Simulation summary

Calculations on neutral interstitial Se in NbMo3Se6Te2 (space group P3m1) (36-atom cell) with HISS yield a density of electronic states g(E) within roughly 0.4 eV on either side of the Fermi level of 0.190 states/eV per atom.
With DFT (PBEsol), we obtain for Pd-site Fe in Pd2AuCu3 (space group P4/mmm) (1 in 8) a density of electronic states g(E) within roughly 0.4 eV on either side of the Fermi level of 0.464 states/eV per atom, an electron spin polarization in an energy window around EF of -36.75 %, a net spin magnetization integrated over the cell of 3.304 μ_B and a max. atomic spin moment ms of 3.013 μ_B.
With r2SCAN meta-GGA, we obtain for a neutral La-on-Ba antisite defect in BaLa3Ag4 (space group P4/mmm) (32-atom cell) a density of electronic states g(E) within roughly 0.4 eV on either side of the Fermi level of 0.917 states/eV per atom.
With r2SCAN+D3(BJ), we obtain for Cd substituting for Ga (12-fold site) in YGa3 (space group R-3m) (1 in 36) a density of electronic states g(E) within roughly 0.4 eV on either side of the Fermi level of 0.292 states/eV per atom.
With DFT-LDA, we obtain for CoNiInSb (space group Pmma) a density of electronic states g(E) within roughly 0.4 eV on either side of the Fermi level of 0.727 states/eV per atom, an electron spin polarization in an energy window around EF of -31.29 % and a max. atomic spin moment ms of 0.917 μ_B.
Calculations on a neutral Rh vacancy (site 2 of 2) in HfNbRh6 (space group P4/mmm) (32-atom cell) with DFT (PBEsol) yield a density of electronic states g(E) within roughly 0.4 eV on either side of the Fermi level of 0.818 states/eV per atom.
Calculations on a neutral P vacancy in ordered AlP0.5As0.5 (space group C2/m) (32-atom cell) with DFT-LDA yield a density of electronic states g(E) within roughly 0.4 eV on either side of the Fermi level of 0.167 states/eV per atom.
With HSE06 hybrid DFT, we obtain for the neutral H interstitial in Sn5Si2Ge7 (space group R3m) (42-atom cell) a density of electronic states g(E) within roughly 0.4 eV on either side of the Fermi level of 0.100 states/eV per atom.